Simulation summary

r2SCAN+rVV10 run on RbNaO (P4/nmm) finished: calculated bandgap = 3.0 eV
HSE06 run on MgCd(CO3)2 (P-31c) finished: calculated bandgap = 5.2 eV
r2SCAN run on Ta4Re2GeB (P4/mmm) finished: calculated bandgap = 0.0 eV
r2SCAN+U run on NaCrF4 (C2) finished: calculated bandgap = 3.5 eV